First-principles data

In3GaTeSe3 (space group P3m1), neutral Ga-on-Te antisite, 32-atom cell by PBE+D3(BJ) -> mean radial displacement of the defect's first coordination shell (positive outward) -0.346 Å, maximum host-atom displacement Δr_max 0.358 Å
Sn2GeSeTe2 (space group P3m1) by TPSS -> effective mass of electrons 0.37 m_e
galena (PbS), (001) facet, 8.8 Å slab by PBE -> conduction band minimum below the vacuum level 3.25 eV; vs observed: PbS (Fm-3m): electron affinity = 4.6 eV (300 K)
W3Mo (space group I4/mmm), Nb dopant on a Mo site, +1% equibiaxial strain parallel to (001), Nb doping level 12.5% by PBEsol -> DOS within ~0.4 eV of EF 0.489 states/eV per atom
Ga3AlGeO8 (space group Cm), neutral O vacancy (site 4 of 8), 26-atom cell by PBEsol -> mean radial displacement of the defect's first coordination shell (positive outward) -0.117 Å, maximum host-atom displacement Δr_max 0.330 Å
Sc4SSe3Te2, As dopant on a Te site in a sheet, 1 out of 4 by r2SCAN (remark: doubtful) -> E_vac − EF 5.92 eV
demicheleite-(I) (BiSI) (space group Pnma), (010) surface, 8.3 Å film by LDA (remark: doubtful: it includes the strain energy of another functional's geometry) -> surface formation energy 0.41 J m-2
alpha-WSi2, Mo dopant on a W site, -1.2% biaxial strain in the (001) plane, 1/9 doping by TPSS -> DOS within ~0.4 eV of EF 0.134 states/eV per atom
ScAlGa2O6 (space group Cm) by PBEsol -> theoretical E_gap 3.06 eV
In2Ga4Se3S3 (space group Cm) by PBE+D3(BJ) -> formation energy per atom -0.60 eV atom⁻¹
TiHfS4 (space group P-3m1) by r²SCAN+rVV10 -> theoretical largest gap near EF 0.579 eV, theoretical energy separation between the highest filled and lowest empty states 0.579 eV
GaAlIn2P2As2 (space group Fmm2) by PBEsol -> bulk modulus B0 69 GPa
TiSi2TaC4 (space group P3m1), P dopant on a Si site (site 1 of 2), 25% P doping by SCAN -> DOS within ~0.4 eV of EF 0.331 states/eV per atom
CrYO3 (space group Pnma), (001) facet, 10.4 Å slab by PBEsol (remark: not the ground state) -> surface formation energy 1.65 J m-2
Zr4PbSnBa2O12 (space group Amm2) by PBEsol -> theoretical E_gap 2.90 eV
InCuSSe (space group P3m1) by PBE -> DOS within ~0.2 eV of EF 0.200 states/eV per atom, average Fermi velocity 2.618 10⁵ m/s